Calculated properties

Within GGA-PBE, Li₂BaSnS₄ [I4̄2m, no. 121] is found to have a ρ_calc of 3.40 g/cm³ and an E_coh per atom of 3.83 eV/atom. In the lab, it shows a density of 3.52 g/cm³ (tetragonal, calculated from X-ray cell).
Ti3SbH2 [P42/mmc] was studied in r²SCAN, where its enthalpy of formation equals -0.54 eV/atom.
Zr₂O₃ [P4₂/nmc, no. 137] was studied in GGA-PBE, where its ρ_calc equals 6.70 g/cm³, its decomposition energy ΔEd (compound minus competing phases) equals 32 meV per atom, its E_coh per atom equals 7.43 eV/atom and its N(EF) equals 0.18 per eV per atom.
CsDyCdSe₃ [Cmcm, no. 63] was studied in r²SCAN, where its ρ_calc equals 5.58 g/cm³ and its decomposition energy ΔEd (compound minus competing phases) equals -7 meV per atom. Experimentally, CsDyCdSe3 (Cmcm) has a density of 5.755 g/cm³ (orthorhombic, 153 K, X-ray density).
Within r²SCAN, Ba₂Ac₃As₄ [C2/m, no. 12] is found to have an enthalpy of formation of -1.52 eV/atom.
Within vdW-DF-cx, ScRhO3 [R3c] is found to have an enthalpy of formation of -2.23 eV/atom.
SeOBr₂ [P2₁2₁2₁, no. 19] was studied in HSE, where its calculated band gap equals 3.49 eV.
Within r²SCAN, LaFe₁₂B₆ [R3̄m, no. 166] is found to have a magnetization M of 1.36 μ_B/atom.
CsMoF₄ [P1, no. 1] was studied in r²SCAN, where its highest magnetic moment on any atom equals 1.19 Bohr magnetons and its magnetization equals 0.00 T.
low-temperature phase MnBi [P63/mmc] (double counting: fixed, kelvin: 600) was studied in PBEsol+DMFT at 600 K with a fixed double counting, where its proportion of states on the magnetic ions at the poorer edge of the DMFT band gap, defined as 0 if the gap is absent or set by a broad band equals 0.0 %.
Within r²SCAN, LiAgF₄ [C2/m, no. 12] is found to have a calculated band gap of 1.32 eV.
Within r²SCAN, Mg₄Sb₂S [I4̄m2, no. 119] is found to have a magnetization M of 0.00 μ_B/atom.
Within r²SCAN+U, FeO [I4₁md, no. 109] is found to have a magnetization M of 0.00 μ_B/atom.
Within PBEsol+DMFT at 600 K, paramagnetic, ZnAl₄TcS₈ [Pmn2₁, no. 31] (double counting: following, kelvin: 600) is found to have a paramagnetic DFT+DMFT gap of 0.0 eV, a maximum persistent local moment μ_loc (one Cartesian component, paramagnetic DMFT) of 0.9 Bohr magnetons and a maximum instantaneous local moment along a single axis (DMFT) of 1.53 Bohr magnetons.
LiScZrO₄ [Pmn2₁, no. 31] was studied in r²SCAN, where its calculated band gap equals 4.38 eV.
BiGaO₃ [Cm, no. 8] was studied in HSE06+D3, where its calculated band gap equals 3.32 eV.